Computed values

At the ωB97M-V/SMD//B3LYP-D4 level, aqueous-phase scission of the germanium–silicon bond in GeH(SiH3)(OH)-SiH3 (a molecular model for SiGe) by the F⁻ ion (adduct-free direct pathway, 1 M etchant, 3 added explicit waters) (remark: this method missed its lab check) shows a Gibbs free energy of the reactant complex relative to the separated reactants at 25 °C of 25.4 kJ mol⁻¹, an intermediate free energy referenced to the free reactants (bond broken, entering group bonded to the centre, 25 °C) of 130.2 kJ mol⁻¹, a ΔG‡(TS2, H transfer) measured from the separated reactants at 25 °C of 136.8 kJ mol⁻¹ and a ΔG_PC relative to isolated reactants (T = 25 °C) of 24.5 kJ mol⁻¹. At the r2SCAN-D4/SMD//B3LYP-D4 level, the aqueous cleavage of the Si-N bond of Si(OH)3-NHSiF3 (a cluster model of silicon nitride) by F⁻ (3 further explicit waters, etchant at 1 mol/L, associative path) (remark: this method missed its lab check) shows a Gibbs free energy of the reactant complex relative to the separated reactants at 25 °C of -1.9 kJ mol⁻¹, a ΔG of TS1 for Si-F bond formation at 25 °C with respect to the separate reactants of 65.9 kJ mol⁻¹, a free energy of the adduct intermediate relative to the isolated reactants at 25 °C of 7.6 kJ mol⁻¹, a relative free energy of TS2 at 25 °C (Si-N cleavage, separated reactants taken as zero) of 60.3 kJ mol⁻¹ and a ΔG_PC relative to isolated reactants (T = 25 °C) of -8.0 kJ mol⁻¹. At the LC-ωPBE-D3(BJ)/SMD//B3LYP-D4 level, the aqueous oxidation of the Si-H bond of Si(GeH3)(SiH3)(OH)-H (a cluster model of SiGe) by HO2⁻ (3 further explicit waters, etchant at 1 mol/L, multistep oxidation) (remark: this method missed its lab check) shows a Gibbs free energy of the reactant complex relative to the separated reactants at 25 °C of -12.3 kJ mol⁻¹, a ΔG of TS1 for Si-O bond formation at 25 °C with respect to the separate reactants of 22.8 kJ mol⁻¹, a free energy of the adduct intermediate relative to the isolated reactants at 25 °C of 10.4 kJ mol⁻¹, a second transition-state free energy at 25 °C for oxygen–hydrogen bond formation with hydrogen transfer and cleavage of the Si–H and O–O bonds, referenced to infinitely separated reactants of 76.0 kJ mol⁻¹ and a ΔG_PC relative to isolated reactants (T = 25 °C) of -448.4 kJ mol⁻¹. According to PBE0-D3(BJ)/SMD//B3LYP-D4, the aqueous oxidation of the Si-Si bond of Si(BH3⁻)(SiH3)(OH)-SiH3 (a cluster model of silicon with boron) by peracetic acid (oxidation in a single elementary step, 1 molar etchant, 3 more waters included explicitly) (remark: this method missed its lab check) has a Gibbs free energy of the reactant complex relative to the separated reactants at 25 °C of 14.2 kJ mol⁻¹, a Gibbs energy of the transition state relative to the separated reactants (2 Si-O bonds form, Si-Si breaks, O-O breaks and 5 H transfers, 25 °C) of 92.1 kJ/mol and a ΔG_PC relative to isolated reactants (T = 25 °C) of -485.2 kJ mol⁻¹.